DFT results

With r²SCAN, we obtain for Rb2PdF2I2 in Pmm2 a mass per unit volume of 4.299 g/cm3, a mean nearest-neighbour distance of 2.475 Å, a lattice constant a of 4.158 Å, a lattice constant b of 7.323 Å, a c-axis lattice parameter of 7.221 Å and an average first-shell bond length around the I site of 2.540 Å.
Calculations on W2TaB2 in P4/mbm with r²SCAN yield a mass per unit volume of 16.02 g/cm3, a mean nearest-neighbour distance of 2.226 Å, a lattice constant a of 6.097 Å, a c-axis lattice parameter of 3.180 Å and a mean distance between the tantalum site and the 4 closest atoms of 2.457 Å.
Calculations on LaAg2Al2 in I4/mmm with r²SCAN yield a mass per unit volume of 6.308 g/cm3, a mean nearest-neighbour distance of 2.769 Å, a lattice constant a of 4.533 Å, a c-axis lattice parameter of 10.47 Å and a mean distance between the aluminum site and the 5 closest atoms of 2.617 Å.
With r²SCAN, we obtain for Mg2Zn5Se7 in R3m a mass per unit volume of 4.643 g/cm3, a mean nearest-neighbour distance of 2.473 Å, a lattice constant a of 4.053 Å, a c-axis lattice parameter of 70.02 Å and a mean distance between the selenium site and the 4 closest atoms of 2.489 Å.
In the lab, TiZn3 (Pm-3m) shows a = 3.94 Å (L1_2). Calculations on Cu3Au-type TiZn3 with GGA-PBEsol yield a mass per unit volume of 7.113 g/cm3, a mean nearest-neighbour distance of 2.721 Å, a lattice constant a of 3.848 Å and a mean distance between the titanium site and the 12 closest atoms of 2.721 Å.
With r²SCAN, we obtain for TaMo2 in Fd-3m a mass per unit volume of 12.19 g/cm3, a mean nearest-neighbour distance of 2.769 Å, a lattice constant a of 7.407 Å and a mean distance between the molybdenum site and the 6 closest atoms of 2.619 Å.
Calculations on Co2FeSn in P4/mmm with r²SCAN yield a mass per unit volume of 9.099 g/cm3, a mean nearest-neighbour distance of 2.589 Å, a lattice constant a of 4.167 Å, a c-axis lattice parameter of 3.073 Å and a mean distance between the tin site and the 8 closest atoms of 2.589 Å.
With r²SCAN, we obtain for ordered Pb2PI0.5Br0.5 in P2/m a mass per unit volume of 7.389 g/cm3, a mean nearest-neighbour distance of 3.026 Å, a lattice constant a of 7.402 Å, a lattice constant b of 4.313 Å, a c-axis lattice parameter of 8.126 Å and a β (conventional cell) of 108.0 deg.